When cubic molybdenum in #229 (in uniaxial strain normal to (110), lateral lattice held) is calculated with PBEsol, the Cauchy stress at 18% tensile strain is 42.5 GPa.
When the reaction Ru(cymene)(chd)* → Ru(cyclo[CH2CHCHCHCHCH])(cymene)* + H* on Ru(0001) precovered with 0.6 cymene per nm² (1.59 nm² cell, chd: 1,3-cyclohexadiene, cymene: p-cymene) is calculated with rev-vdW-DF2, the transition-state C–H bond length for the bond being broken is 1.57 angstrom, the ν_imag of the transition state (magnitude, slab frozen) is 856 1/cm, the net Bader charge of the adsorbate at the transition state is -0.15 e and the ΔE_ZPE‡ for the forward reaction is -0.10 eV.
We ran transition-state theory on HSE06-D3(BJ)//r2SCAN+rVV10 on tetrakis(dimethylamido)hafnium adsorbed on a full inhibitor layer of butylamine (bound by BuNH2 + OH* → C4H10N* + H2O; 4.2 per nm²) on amorphous HfO2 with 6.7 OH per nm² (1.19 nm² cell) (remark: not checked against measurements; one patch of a glass that a learned potential made; with estimated vibrations) and found that its log10 of the molecular desorption rate constant in s⁻¹ at 150 °C is 11.1 and its log10 of the molecular desorption rate constant in s⁻¹ at 250 °C is 12.7.
When SiH* on Si-terminated TiSi(210) (cell axes b < c < a) is calculated with r2SCAN+rVV10//rev-vdW-DF2 (remark: the same calculation in rev-vdW-DF2 missed its lab check), the ΔEf [SiH₄(g)/H₂(g) reference] is -0.03 eV.
When a free-standing rutile (P42/mnm) GeO₂(001) slab with 9 cation layers (bare) is calculated with r2SCAN+rVV10 (remark: not checked against measurements; the k-mesh can miss a band edge), the VBM depth below the mean vacuum level of the two faces is 7.20 eV, the average electron affinity (EA) of the top and bottom surfaces is 5.84 eV and the calculated energy band gap (counting any surface states) is 1.36 eV.
When Ca5Au3 in I4/mcm (r2SCAN structure) is calculated with PBEsol + Boltzmann transport with a constant mean free path (remark: the same calculation in r2SCAN missed its lab check), the 1/(e·abs(mean RH)) at 295 K is 0.962 ×10²² cm⁻³ and the Hall mobility μH at 295 K per nanometer of mean free path is 2.71 cm2/V·s.
When Si0.5Ge0.5(100)-(2×1), with one H on each dimer atom, after replacing 0.8 H per nm² by Br (1.23 nm² cell) is calculated with r2SCAN+rVV10 (remark: one random arrangement of the alloy), the mean QTAIM (Bader) atomic charge of added Br bonded to 1 Si is -0.70 e and the d(Br-Si), mean for added Br bonded to 1 Si is 2.253 angstrom.
We ran ωB97M-V//r2SCAN+rVV10 on BCl₃ adsorbed on an amorphous SiO₂ surface carrying 4.1 F per nm² (coverage 0.69 per nm², reacted: split into BCl2 (on O) and Cl (on Si), 1 B-Cl bond opened) (remark: not checked against measurements; one small patch, and a learned potential made the glass; the surface is metastable, as it has a lower form; other products may be lower) and found that its adsorption energy of the reacted state relative to the gas-phase molecule (negative if exothermic) is -1.35 eV.
When the reaction HfCp(OMe)3 → HfC8H14O3(H)* (in which the surface's O-H bond parts, with what it took from the surface in brackets; HfCp(OMe)3 = (cyclopentadienyl)trimethoxohafnium) on non-crystalline Ta₂O₅ with 4.7 surface OH groups per square nanometer (1.27 nm² cell) is calculated with HSE06-D3(BJ)//r2SCAN+rVV10 (remark: r2SCAN+rVV10 missed its lab check on barriers; from a constrained structure, not a true saddle; includes a rearrangement of the surface; one patch of a glass that a learned potential made; the slab has a lower form), the activation energy from the adsorbed state is 0.07 eV.
We ran r2SCAN on r2SCAN+rVV10 geometries on As_N at the 180° (10-10) domain wall in wurtzite AlN (the zigzag inversion boundary IDB*, charge 0, one defect per 93 Å² of wall, wall moving held flat) (remark: not checked against measurements) and found that its ΔE‡ of the domain-wall step through the defect, easier direction is 3.311 eV, its Ea for the wall step through the defect, harder direction is 3.335 eV, its overall energy barrier for the domain wall to pass the defect, easier direction is 3.451 eV, its highest overall energy barrier for domain-wall motion past the defect in the harder direction is 3.489 eV and its energy barrier for moving the defect-free domain wall over the same wall area is 3.110 eV.
When the reaction Hf(NO3)4 → HfN3O9* + NO3* (in which further bonds part too) on clean TiN(100) surface (1.16 nm² cell) is calculated with rev-vdW-DF2//r2SCAN+rVV10 (remark: not checked against measurements; other bonds change too), the ΔE_rxn (separated reactants → adsorbed products) is -7.07 eV.
When site-exchange disorder in cubic rhodium aluminide in #221 (long-range order parameter 0.75, where 1 is ordered and 0 random) is calculated with PBEsol, the rms displacement u_rms of atoms from their lattice sites is 0.20 angstrom and the largest principal strain against the perfect crystal at equal volume (in any cell, uncertain by up to 2 points) is 2.0 %.
We ran r2SCAN + Boltzmann transport with a constant relaxation time on hexagonal Ta₃AlC₂ in #194 (r2SCAN structure) (remark: this method missed its lab check on Hall coefficients for a constant mean free path) and found that its low-field Hall coefficient R0 for H ∥ a at T = 295 K is 0.800 ×10⁻¹⁰ m³/C, its 295 K low-field ordinary Hall coefficient (B along c, electrons negative, holes positive) is -66.0 ×10⁻¹⁰ m³/C and its direction-averaged ordinary low-field Hall coefficient RH at 295 K (negative for electrons) is -21.5 ×10⁻¹⁰ m³/C.
When the reaction chain-C6* → 2 CCC* on Si-terminated IrSi(011) (axes b < a < c) (chain-C6: a chain of bare carbon atoms) is calculated with rev-vdW-DF2 (remark: not checked against measurements), the reaction energy at infinite separation of the adsorbed species is 0.65 eV.
We ran LAK on r2SCAN geometries on an O atom (bonded to 3 Ga; 3.88 Å from the defect) (the higher in coupling of 2 such) at interstitial H (charge +1; as a hydroxyl; nearest metals In at 2.4 Å, Ga at 2.5 Å, Ga at 2.6 Å, Ga at 2.8 Å and Ga at 3.0 Å) in amorphous phase of In-Ga-Zn-O with 1:4:1 cation stoichiometry (remark: such values missed their lab check; a learned potential made the glass) and found that its C_Q (e²qQ/h) of ¹⁷O is 4.69 MHz.
We ran r2SCAN-D4/SMD//B3LYP-D4 on the aqueous oxidation of the Si-H bond of Si(SiH3)(OH)2-H (a cluster model of silicon) by peracetic acid (3 further explicit waters, etchant at 1 mol/L, multistep oxidation) (remark: this method missed its lab check; in ωB97M-V/SMD it lies below a neighboring minimum, so is no barrier from that side) and found that its relative free energy of the second transition structure (H transfer) at 25 °C, with the sum of the isolated reactants set to zero is 34.5 kJ mol⁻¹.